First-principles data

Task: estimate the HSE06 result for CaPAsO6 (P312, no. 149) (same cell size and shape as CaSbAsO6) (remark: doubtful).
Answer: directional harmonic mean hole mass ⟨1/mh*⟩⁻¹ 4.722 m_e

Task: estimate the HSE06 result for MgRhSi2 (P21/m, no. 11).
Answer: density of states within about 0.2 eV of the Fermi energy 0.252 states/eV per atom